formula	method	remark	result
C2/c YNbO4(22-1) on Pmn21 Cu3PSe4(010)	r2SCAN+rVV10	-	work of separation 0.638 J/m²; shortest distance across 2.02 Å; interface dipole -0.235 eV
Pm-3n Nb3Ge(111) on P63/mmc SrAgP(0001)	r2SCAN+rVV10	this method failed a lab check: work of separation	work of separation 2.55 J/m²
cubic BaMoO3(100) on tetragonal ZrAl3(001)	r2SCAN+rVV10	-	work of separation 2.96 J/m²; shortest distance across 2.06 Å; contact potential -1.05 eV
hexagonal Mg(0001) on cubic BP(111)A, lattice match 3	r2SCAN+rVV10	this method failed a lab check: work of separation	work of separation 2.15 J/m²
C2/c Lu2SiO5(11-1) on Pnma Sr2Ge(010)	r2SCAN+rVV10	-	work of separation 1.51 J/m²; shortest distance across 2.46 Å; interface dipole -0.885 eV
P21/m Ta2Se3(10-1) on Fm-3m Cs2PtCl6(100)	r2SCAN+rVV10	this method failed a lab check: work of separation	work of separation 0.180 J/m²
D03 LaMg3(110) on cubic VN(100)	r2SCAN+rVV10	-	work of separation 1.96 J/m²; shortest distance across 2.11 Å; contact potential -0.0549 eV
rhombohedral RbTmO2(0001) on orthorhombic InBr(010)	r2SCAN+rVV10	-	work of separation 0.198 J/m²; shortest distance across 3.62 Å; interface dipole -1.84 eV
P-3m1 Nd2O2S(0001) on Fd-3m Ge(111)	r2SCAN+rVV10	-	work of separation 0.689 J/m²; shortest distance across 3.26 Å; interface dipole -0.304 eV
antifluorite Ir2P(100) on fcc Pt(100)	r2SCAN+rVV10	-	work of separation 5.61 J/m²; shortest distance across 2.75 Å; contact potential -0.687 eV
tetragonal Ta5Si3(211) on monoclinic Bi2O3(11-1)	r2SCAN+rVV10	this method failed a lab check: work of separation	work of separation 2.29 J/m²
rhombohedral KTbS2(10-14) on tetragonal BaTiO3(210)	r2SCAN+rVV10	-	work of separation 1.40 J/m²; shortest distance across 2.28 Å; interface dipole -0.0174 eV
Al-terminated V2AlC(0001) with a Ba(110) overlayer	r2SCAN+rVV10	-	work of separation 1.48 J/m²; work of adhesion (at most twice the metal's surface energy) 0.798 J/m²; contact angle 0 degrees; spacing 2.87 Å
P4/nmm BiOF(001) on R-3m BaTiF6(10-10)	r2SCAN+rVV10	-	work of separation 0.329 J/m²; shortest distance across 2.46 Å; interface dipole -0.168 eV
cubic HfC(100) on tetragonal BAsO4(100), lattice match 2	r2SCAN+rVV10	this method failed a lab check: work of separation	work of separation 0.442 J/m²
cubic ZrMo2(110) on orthorhombic BiVO4(010)	r2SCAN+rVV10	this method failed a lab check: work of separation	work of separation 2.80 J/m²
tetragonal Bi2OS2(001) on cubic GaAs(110), lattice match 2	r2SCAN+rVV10	-	work of separation 0.467 J/m²; shortest distance across 2.47 Å; interface dipole -0.119 eV
cubic PbTe(100) on monoclinic ZnWO4(111)	r2SCAN+rVV10	-	work of separation 0.447 J/m²; shortest distance across 2.49 Å; interface dipole -0.923 eV
fcc Pt(110) on orthorhombic Bi2S3(100)	r2SCAN+rVV10	this method failed a lab check: work of separation	work of separation 1.80 J/m²
Fm-3m TiN(100) on C2/m Lu2Si2O7(010)	r2SCAN+rVV10	this method failed a lab check: work of separation	work of separation 1.08 J/m²
R-3m CuAlO2(01-12) on C2/m Ga2O3(100)	r2SCAN+rVV10	-	work of separation 1.63 J/m²; shortest distance across 1.90 Å; interface dipole 0.539 eV
trigonal Sc2C(0001) on monoclinic As2Se3(010)	r2SCAN+rVV10	this method failed a lab check: work of separation	work of separation 2.95 J/m²
tetragonal CuAlSe2(101) on cubic NaBr(110)	r2SCAN+rVV10	-	work of separation 0.498 J/m²; shortest distance across 2.48 Å; interface dipole 2.00 eV
W(110) on Li2O(111) (antifluorite structure)	r2SCAN+rVV10	this method failed a lab check: a work of adhesion's change between two substrates	work of separation 0.640 J/m²; work of adhesion (at most twice the metal's surface energy) 0.642 J/m²; contact angle 147 degrees
rhombohedral NaInSe2(10-14) on cubic GaAs(100), lattice match 2	r2SCAN+rVV10	-	work of separation 0.714 J/m²; shortest distance across 2.56 Å; interface dipole -0.617 eV
cubic CdSe(100) on cubic PbSe(100), lattice match 2	r2SCAN+rVV10	-	work of separation 0.606 J/m²; shortest distance across 2.97 Å; interface dipole 0.364 eV
R-3c PrAlO3(11-20) on F-43m CdS(110)	r2SCAN+rVV10	-	work of separation 0.827 J/m²; shortest distance across 2.21 Å; interface dipole -0.191 eV
cubic HfC(100) on α-V3S(110)	r2SCAN+rVV10	-	work of separation 3.89 J/m²; shortest distance across 2.04 Å; contact potential 0.590 eV
cubic V3Si(110) on α-Ti3AlC2(0001)	r2SCAN+rVV10	-	work of separation 4.18 J/m²; shortest distance across 2.39 Å; contact potential 0.0895 eV
Fm-3m Cu(111) on Pm-3m BaZrO3(100)	r2SCAN+rVV10	this method failed a lab check: work of separation	work of separation 1.05 J/m²
tetragonal BaTiO3(100) on tetragonal LaOF(001)	r2SCAN+rVV10	-	work of separation 2.05 J/m²; shortest distance across 1.91 Å; interface dipole -1.08 eV
P4/mmm TaRu(101) on P63/mcm Hf5Si3(10-10)	r2SCAN+rVV10	-	work of separation 4.87 J/m²; shortest distance across 2.73 Å; contact potential 0.765 eV